* CsNb4Cl11 (space group Pmma): r2SCAN elastic constant (C44) 3.9 GPa, elastic constant (C55) 11.0 GPa, elastic constant (C66) 25.7 GPa
* SrAgSn (space group Imm2, orthorhombic): r2SCAN elastic constant (C11) 108 GPa, elastic constant (C12) 24.3 GPa, elastic constant (C13) 33.5 GPa, elastic constant (C22) 61.4 GPa, elastic constant (C23) 26.5 GPa, elastic constant (C33) 97.4 GPa
* Sr₃Si₈P₁₄ (space group P2₁/c, monoclinic): r2SCAN elastic constant (C46) -7.1 GPa
* SrRuO3 (space group Cmcm): r2SCAN elastic constant (C44) 89.8 GPa, elastic constant (C55) 78.7 GPa, elastic constant (C66) 94.2 GPa
* PbBi4Te7 (space group P-3m1): r²SCAN+rVV10 elastic constant (C11) 71.0 GPa, elastic constant (C12) 18.9 GPa, elastic constant (C13) 20.3 GPa, elastic constant (C33) 35.1 GPa, elastic constant (C44) 22.9 GPa, elastic constant (C14) 11.8 GPa
* AgPtInO₄ (space group Imma, orthorhombic): r2SCAN elastic constant (C11) 206 GPa, elastic constant (C12) 96.5 GPa, elastic constant (C13) 105 GPa, elastic constant (C22) 207 GPa, elastic constant (C23) 128 GPa, elastic constant (C33) 167 GPa
* C₁₆H₁₄ClNO₃S (space group P1, triclinic): r²SCAN+rVV10 elastic constant (C44) 8.2 GPa, elastic constant (C55) 4.2 GPa, elastic constant (C66) 5.0 GPa, elastic constant (C14) -1.2 GPa, elastic constant (C15) 1.6 GPa, elastic constant (C16) 0.0 GPa
* YPt4ZnAl2 (space group R-3m): r2SCAN elastic constant (C11) 260 GPa, elastic constant (C12) 132 GPa, elastic constant (C13) 106 GPa, elastic constant (C33) 167 GPa, elastic constant (C44) 60.9 GPa, elastic constant (C14) -9.2 GPa
* Ag₃In₈Ga (space group Pm3̄m, cubic): r2SCAN elastic constant (C11) 68.4 GPa, elastic constant (C12) 44.7 GPa, elastic constant (C44) 16.9 GPa
* Mg₂Ti₄CN (space group P3̄m1, trigonal): r2SCAN elastic constant (C11) 259 GPa, elastic constant (C12) 70.7 GPa, elastic constant (C13) 31.0 GPa, elastic constant (C33) 211 GPa, elastic constant (C44) 41.7 GPa, elastic constant (C14) 3.6 GPa
* C₂H₆ClCuN₇ (space group P2₁/c, monoclinic): r²SCAN+rVV10 elastic constant (C46) -0.9 GPa
* C₂₈H₂₈CuN₁₄ (space group P1̄, triclinic): r²SCAN+rVV10 elastic constant (C11) 23.7 GPa, elastic constant (C12) 11.1 GPa, elastic constant (C13) 9.4 GPa, elastic constant (C22) 23.5 GPa, elastic constant (C23) 13.4 GPa, elastic constant (C33) 37.3 GPa
* VSb(PO₄)₂ (space group P2₁/m, monoclinic): r²SCAN+U elastic constant (C46) 4.4 GPa
* BaSr₃Au (space group Pm3̄m, cubic): r2SCAN elastic constant (C11) 34.7 GPa, elastic constant (C12) 10.5 GPa, elastic constant (C44) 9.0 GPa
* La₂Si₂O₇ (space group P1, triclinic): r2SCAN elastic constant (C11) 258 GPa, elastic constant (C12) 81.8 GPa, elastic constant (C13) 78.1 GPa, elastic constant (C22) 200 GPa, elastic constant (C23) 90.7 GPa, elastic constant (C33) 199 GPa
* MnTi₅Te₁₀ (space group P1̄, triclinic): r²SCAN+rVV10 elastic constant (C24) 10.1 GPa, elastic constant (C25) -4.1 GPa, elastic constant (C26) -2.4 GPa, elastic constant (C34) 7.3 GPa, elastic constant (C35) 6.3 GPa, elastic constant (C36) -1.4 GPa
* Cs₃Cu₂₀Te₁₃ (space group Fm3̄, cubic): r2SCAN elastic constant (C11) 68.2 GPa, elastic constant (C12) 46.9 GPa, elastic constant (C44) 25.2 GPa
* KC₆OF₅·2H₂O (space group C2/c, monoclinic): r²SCAN+rVV10 elastic constant (C44) 5.9 GPa, elastic constant (C55) 8.2 GPa, elastic constant (C66) 9.5 GPa, elastic constant (C15) -5.0 GPa, elastic constant (C25) -2.3 GPa, elastic constant (C35) 2.4 GPa
* Sc₄SeS₄ (space group C2/m, monoclinic): r2SCAN elastic constant (C46) -9.9 GPa
* HfNbSi₂ (space group Pmc2₁, orthorhombic): r2SCAN elastic constant (C11) 270 GPa, elastic constant (C12) 111 GPa, elastic constant (C13) 135 GPa, elastic constant (C22) 360 GPa, elastic constant (C23) 104 GPa, elastic constant (C33) 268 GPa
* BaSiAs₃ (space group P1, triclinic): r²SCAN+rVV10 elastic constant (C45) -0.9 GPa, elastic constant (C46) -0.5 GPa, elastic constant (C56) -0.5 GPa
* Sc₂Ir₃PtSi₄ (space group P4̄m2, tetragonal): r2SCAN elastic constant (C11) 261 GPa, elastic constant (C12) 146 GPa, elastic constant (C13) 166 GPa, elastic constant (C33) 301 GPa, elastic constant (C44) 59.7 GPa, elastic constant (C66) 84.2 GPa
* BaFe₃(PO₄)₃ (space group Imma, orthorhombic): r²SCAN+U elastic constant (C11) 210 GPa, elastic constant (C12) 83.2 GPa, elastic constant (C13) 68.5 GPa, elastic constant (C22) 177 GPa, elastic constant (C23) 63.6 GPa, elastic constant (C33) 215 GPa
* C11H14OS (space group P-1): r²SCAN+rVV10 elastic constant (C44) 5.9 GPa, elastic constant (C55) 1.9 GPa, elastic constant (C66) 1.3 GPa, elastic constant (C14) -0.9 GPa, elastic constant (C15) -0.9 GPa, elastic constant (C16) 0.4 GPa